DFT results

LaNd (R3̄m), biaxially strained by -1.5% in the (0001) plane by DFT (PBE) => net magnetic moment μ 2.06 Bohr magnetons per atom
C₃Ge₃Si₅Ta (Pm) by PET-OMat-S (machine-learned potential) => E_form 0.31 eV/atom
CoNiSi₄ (R3̄m) by DFT (PBEsol) => cell length a 3.768 Å, unit cell dimension c 37.07 Å, theoretical density 5.026 g/cc, average distance from each atom to its closest neighbor 2.281 Å, shortest center-to-vertex distance in the Co coordination polyhedron 2.247 Å, longest Co–neighbour distance in the first coordination sphere 2.320 Å
C₂Cd₂Re (Imm2) by DFT (PBEsol) => N(E) within ~0.2 eV of E_F 0.393 states/eV per atom
GeMoSi₃Zr (Amm2) by PET-MAD-S 1.6 (machine-learned potential) => lowest q = 0 optical phonon frequency ν_opt (minus sign if imaginary) 125.5 cm^-1
SSe₃SnZr (P3m1), at the lattice parameters of SnGeSSe₃ by r2SCAN+rVV10 => computed smallest valence-to-conduction band gap at the same k-point 1.018 eV
CdGa₂O₆Sn (P3̄m1) by PBE+D3(BJ) => cell length a 3.254 Å, unit cell dimension c 13.57 Å, theoretical density 6.224 g/cc, average distance from each atom to its closest neighbor 1.976 Å
Al₂NiPt (P2₁), biaxially strained by -0.8% in the (010) plane by DFT (PBEsol) (remark: doubtful) => N(E) within ~0.2 eV of E_F 0.220 states/eV per atom